First-principles data

Task: estimate the PBEsol+SOC result for HfAuGa [P-6m2].
Answer: bulk resistivity at room temperature 48.0 micro-ohm cm

Task: estimate the r2SCAN result for Nb4GaC2 [R-3m].
Answer: bulk resistivity at room temperature 26.0 micro-ohm cm

Task: estimate the PBEsol+SOC result for CaIr$_2$Si$_2$ [I4/mmm, No. 139].
Answer: bulk resistivity at room temperature 13.0 micro-ohm cm

Q: What does r2SCAN give for Ni3Sn-type Ti$_3$In?
A: The bulk resistivity at room temperature is 72.0 micro-ohm cm.

Q: What does PBEsol+SOC give for WAl5 [P6322]?
A: The bulk resistivity at room temperature is 11.0 micro-ohm cm.

Q: What does r2SCAN give for LaPd2Ge2 [I4/mmm]?
A: The bulk resistivity at room temperature is 29.0 micro-ohm cm.

Q: What does PBEsol+SOC give for cubic Laves phase SrPt$_2$?
A: The bulk resistivity at room temperature is 31.0 micro-ohm cm.

Q: What does PBEsol give for Co8N [Fm-3m]?
A: The bulk resistivity at room temperature is 25.0 micro-ohm cm.

Q: What does PBEsol give for Mo$_2$MnB$_2$ [P4/mbm, No. 127]?
A: The bulk resistivity at room temperature is 39.0 micro-ohm cm.

Q: What does PBEsol+SOC give for vulcanite CuTe?
A: The bulk resistivity at room temperature is 32.0 micro-ohm cm.

Q: What does r2SCAN give for C15 Laves phase BaPd2 [Fd-3m]?
A: The bulk resistivity at room temperature is 37.0 micro-ohm cm.

Q: What does r2SCAN give for PdIn [Pm-3m]?
A: The bulk resistivity at room temperature is 10.0 micro-ohm cm.

Q: What does r2SCAN give for ThCr2Si2-type TbIr₂Si₂?
A: The bulk resistivity at room temperature is 19.0 micro-ohm cm.

Q: What does r2SCAN give for Hf$_2$ZrN [Cmmm, No. 65]?
A: The bulk resistivity at room temperature is 25.0 micro-ohm cm.

Task: estimate the PBEsol+SOC result for PtAg$_3$ [Pm$\bar{3}$m, No. 221].
Answer: bulk resistivity at room temperature 3.2 micro-ohm cm

Task: estimate the r2SCAN result for Co3NiSi8 [Pm-3m].
Answer: bulk resistivity at room temperature 8.6 micro-ohm cm

Task: estimate the r2SCAN result for ZrTa3C4 [Pm-3m].
Answer: bulk resistivity at room temperature 21.0 micro-ohm cm

Task: estimate the PBEsol result for MnCoGe [Pnma].
Answer: bulk resistivity at room temperature 34.0 micro-ohm cm

Task: estimate the r2SCAN result for LaPdIn2 [Cmcm].
Answer: bulk resistivity at room temperature 78.0 micro-ohm cm

Task: estimate the r2SCAN result for tetragonal Ni₄TmP₂ [P4₂/mnm].
Answer: bulk resistivity at room temperature 47.0 micro-ohm cm

Task: estimate the r2SCAN result for ZrIn$_2$ [I4$_1$/amd, No. 141].
Answer: bulk resistivity at room temperature 24.0 micro-ohm cm

Task: estimate the PBEsol result for Sc3In2Al [P4/mmm].
Answer: bulk resistivity at room temperature 29.0 micro-ohm cm

Task: estimate the PBEsol result for YbCo$_2$ [Fd$\bar{3}$m, No. 227].
Answer: bulk resistivity at room temperature 17.0 micro-ohm cm

Task: estimate the r2SCAN result for BaSr2Ga2Ge2 [Immm].
Answer: bulk resistivity at room temperature 92.0 micro-ohm cm

Q: What does r2SCAN give for ordered Hf$_{0.25}$Ti$_{0.75}$N [Cmmm, No. 65]?
A: The bulk resistivity at room temperature is 22.0 micro-ohm cm.

Q: What does r2SCAN give for KCu2Se2 [I4/mmm]?
A: The bulk resistivity at room temperature is 46.0 micro-ohm cm.

Task: estimate the r2SCAN result for Sr3In11 [Immm].
Answer: bulk resistivity at room temperature 37.0 micro-ohm cm

Experimentally, Au (Fm-3m) has a resistivity of 2.4 μΩ cm (300 K).
Task: estimate the r2SCAN result for 4H-Au [P6$_3$/mmc, No. 194].
Answer: bulk resistivity at room temperature 3.2 micro-ohm cm

Q: What does PBEsol give for Rh$_2$FeGa [Fm$\bar{3}$m, No. 225]?
A: The bulk resistivity at room temperature is 6.9 micro-ohm cm.

Q: What does r2SCAN give for LaAl [Cmcm, No. 63]?
A: The bulk resistivity at room temperature is 47.0 micro-ohm cm.

Task: estimate the r2SCAN result for Ag$_3$O [P$\bar{3}$1m, No. 162].
Answer: bulk resistivity at room temperature 56.0 micro-ohm cm

Q: What does r2SCAN give for Y$_2$Cu$_2$In [P4/mbm, No. 127]?
A: The bulk resistivity at room temperature is 43.0 micro-ohm cm.